First-principles data

- 4H-silicon carbide, substitutional Pt on the Si site, 4H polytype, charge +1, spin 1/2, on the hexagonal site of Si, about Cs symmetry, nucleus: Pt with 4 C at 2.01 to 2.07 Å, part of the defect and with the most spin: DFT-HSE06 (remark: transition-metal guests' couplings missed their lab check; much of the isotropic part may be the PAW potential's error; the orbital term is left out, and may be large) principal ¹⁹⁵Pt hyperfine value (smallest in size) 62.9 MHz, principal ¹⁹⁵Pt hyperfine value (middle in size) -913 MHz, principal ¹⁹⁵Pt hyperfine value (largest in size) -1045 MHz, core-polarization part of the isotropic ¹⁹⁵Pt hyperfine coupling -377 MHz
- AlN (aluminum nitride), substitutional Pt on the Al site, charge 0, spin 3/2, about C3v symmetry, nucleus: Pt with 4 N at 2.09 to 2.10 Å, part of the defect and with the most spin: DFT-HSE06 (remark: transition-metal guests' couplings missed their lab check; much of the isotropic part may be the PAW potential's error; the orbital term is left out, and may be large) principal ¹⁹⁵Pt hyperfine value (smallest in size) -935 MHz, principal ¹⁹⁵Pt hyperfine value (middle in size) -935 MHz, principal ¹⁹⁵Pt hyperfine value (largest in size) -954 MHz, core-polarization part of the isotropic ¹⁹⁵Pt hyperfine coupling -855 MHz